Compound & System & Theory & Remark & Isotropic ⁶⁹Ga hyperfine coupling a [MHz] & Axial ⁶⁹Ga hyperfine coupling b (A∥ = a + 2b) [MHz] \\
\hline
wurtzite GaN & manganese–beryllium complex (Mn$_\text{Ga}$–Be$_\text{Ga}$), charge +1, spin 1, about Cs symmetry, nucleus: Ga with 4 N at 1.93 to 2.02 Å, 3.2 Å from the atom with the most spin, mean of 2 alike & r²SCAN on HSE06 geometries & the isotropic part lacks core polarization; in a test radical the isotropic part was over 25% off the all-electron value & 29.1 & 1.90 \\